amorphous InGaZnO4 of low density (5.53 g/cm³), O atom (bonded to 1 In, 1 Ga and 1 Zn; 3.48 Å from the defect) at interstitial H (charge -1; as a hydroxyl; nearest metals Ga at 2.4 Å, Zn at 2.5 Å, Zn at 2.5 Å, Zn at 2.9 Å and Ga at 3.1 Å) / LAK on r²SCAN geometries (remark: such values missed their lab check; a learned potential made the glass; it may ionize in a larger cell; metals trap two of the electrons, and in HSE06 such forms are almost never as stable as charge +1; includes a lasting rearrangement of the glass) / oxygen-17 quadrupolar coupling C_Q 4.68 MHz